Calculated properties

* Mg4Bi (space group I4/m): DFT-r2SCAN Fermi-level density of states g(EF) in the presence of SOC 0.32 per eV per atom